First-principles data

LC-ωPBE-D3(BJ)/SMD//B3LYP-D4 gives the aqueous cleavage of the Si-O bond of Si(OH)F2-OSiH3 (a cluster model of SiO2) by water (no further explicit waters, etchant at 1 mol/L, an alternative to the lowest path found, associative path) (remark: this method missed its lab check; the vibrations don't confirm a saddle) an overall free-energy barrier ΔG‡ (25 °C, largest climb from the reactants or any earlier minimum) of 119.2 kJ/mol.

r2SCAN-D4/SMD//B3LYP-D4 predicts that Ti–O bond scission in Ti(OH)3-OTi(OH)3, a molecular model of TiO2, via acidic hydrolysis with H3O⁺ in water (1 further explicit water, etchant at 1 mol/L, hydrolysis) (remark: this method missed its lab check; the metal has fewer neighbors than in many solids, so may react far more easily than its film; the metal may hold too few waters; with so few waters the barrier may be far off; ωB97M-V's barriers on metals are below measured ones; forms with a further bridge, which can be much lower, were left out) has an overall free-energy barrier ΔG‡ (25 °C, largest climb from the reactants or any earlier minimum) of 58.2 kJ/mol and a log10 of the Eyring rate constant per bond (s⁻¹) at 25 °C and 1 M etchant of 2.6.

ωB97M-V/SMD//B3LYP-D4 gives the aqueous oxidation of the Si-H bond of Si-H on the dimer of a nine-atom cage cut from Si(100) and capped with H (a cluster model of silicon) by H2SO5 (3 further explicit waters, etchant at 1 mol/L, its parts already together, one-step oxidation) (remark: this method missed its lab check; B3LYP-D4 and ωB97M-V disagree, so the saddle may be misplaced; probably too high, as this functional overestimates saddles with a long O-O bond) an overall free-energy barrier ΔG‡ (25 °C, largest climb from the reactants or any earlier minimum) of 138.3 kJ/mol and a log10 k (Eyring, per bond, k in s⁻¹, 25 °C, 1 M preassociated etchant) of -11.4.

PBE0-D3(BJ)/SMD//B3LYP-D4 gives HF-mediated W–O bond scission in the WO3 model cluster WO2(OH)-OWO2OH in water (6 further explicit waters, etchant at 1 mol/L, an alternative to the lowest path found, a path on which the metal first binds the new group) (remark: this method missed its lab check; the vibrations don't confirm a saddle; the metal has fewer neighbors than in many solids, so may react far more easily than its film; the metal may hold too few waters; ωB97M-V's barriers on metals are below measured ones; forms with a further bridge, which can be much lower, were left out) an overall free-energy barrier ΔG‡ (25 °C, largest climb from the reactants or any earlier minimum) of 65.4 kJ/mol.